Relaxed structures from a DFT study of one He atom in amorphous Sc2O3

They can include metastable forms, forms that only their symmetry keeps from distorting, and reference structures, such as a clean host or a free molecule. Many lattices were held, and may come from another functional. Learned potentials proposed many of the starting structures, and made any amorphous part.

A cell of the film with one added He (1 He, 63 O and 42 Sc atoms), relaxed in r2SCAN+rVV10:
106
Lattice="10.5158 -0.1217 0.1076 -0.1169 10.9797 0.0817 0.1047 0.0824 10.8449" pbc="T T T"
Sc 0.899 6.818 0.17
O 5.061 7.878 0.292
O 3.904 1.471 0.448
O 6.154 10.676 0.82
O 7.877 8.065 0.92
O 3.52 9.971 0.932
Sc 10.208 1.297 1.1
O 8.21 5.351 1.129
Sc 6.758 3.832 1.275
Sc 9.859 4.163 1.334
O -0.029 8.364 1.298
O 5.566 5.519 1.443
O 2.617 6.887 1.359
Sc 2.641 2.824 1.512
O 8.913 10.613 1.469
O 8.478 2.601 1.823
O 1.246 0.227 1.927
Sc 4.8 0.529 2.028
O 0.175 5.884 2.04
Sc 3.922 8.42 2.083
O 0.618 2.984 2.221
Sc 7.206 9.565 2.241
Sc 8.919 6.897 2.309
O 5.88 2.439 2.443
O 3.232 4.314 2.775
Sc 10.373 9.703 2.792
O 3.38 1.647 3.08
Sc 2.077 5.92 3.079
O 5.814 8.355 3.076
Sc 5.511 6.333 3.323
O 3.856 10.052 3.395
O 6.513 -0.007 3.458
Sc 7.627 1.682 3.514
O 8.708 8.676 3.498
O 7.524 6.24 3.812
O 3.529 7.227 3.792
Sc 4.56 3.134 3.905
Sc 2.44 0.142 4.105
O 9.406 0.777 4.072
Sc 0.093 2.642 4.147
O 0.93 9.61 4.438
O 9.203 3.968 4.529
O 5.371 4.856 4.635
O 1.06 6.665 4.685
Sc 5.278 9.839 4.894
O 6.812 2.678 5.054
He 2.99 5.178 5.101
O 1.197 1.248 5.245
Sc 8.003 7.832 5.186
O 1.165 3.837 5.33
Sc 7.434 4.721 5.315
Sc 2.277 8.18 5.334
O 3.815 2.806 5.69
Sc 10.429 5.207 5.692
O 3.387 10.089 5.906
Sc 10 10.656 5.883
O 6.288 8.41 5.979
O 8.721 6.261 6.175
O 6.001 0.124 6.387
Sc 2.055 2.547 6.631
Sc 4.458 4.57 6.583
O 8.92 8.967 6.635
O 3.778 6.713 6.764
Sc 6.951 1.901 6.866
O 6.292 5.562 6.904
O 8.645 0.658 7.029
O 1.38 8.06 7.094
O 8.181 3.488 7.504
O 0.558 10.818 7.455
O 0.134 5.585 7.636
Sc 5.502 7.34 7.629
O 2.748 4.357 7.729
Sc 7.308 9.845 7.699
Sc 4.145 10.954 7.652
O 5.489 3.189 7.776
Sc 2.103 6.305 7.832
Sc 9.216 7.097 8.035
O 0.512 2.735 8.094
O 5.273 9.269 8.296
O 3.164 1.721 8.398
Sc 6.765 4.529 8.576
Sc 1.286 9.395 8.565
Sc 10.006 0.845 8.658
Sc 9.644 4.017 8.814
O 7.486 7.963 8.783
O 5.843 0.761 9.079
O 8.357 5.59 9.302
O 3.042 10.102 9.255
Sc 1.906 3.517 9.438
O 5.518 6.002 9.379
O 8.263 10.556 9.483
Sc 4.688 2.437 9.553
O 10.423 7.906 9.581
O 2.522 6.798 9.664
O 0.399 10.712 10.099
O 9.254 2.1 10.169
O 6.571 3.143 10.321
Sc 4.96 9.743 10.257
Sc 7.407 1.091 10.396
O 0.462 4.799 10.352
O 3.501 4.043 10.616
Sc 7.047 6.836 10.562
Sc 9.381 9.299 10.716
Sc 2.388 0.264 10.792
O 1.482 2.134 10.818
Sc 4.09 6.046 10.848
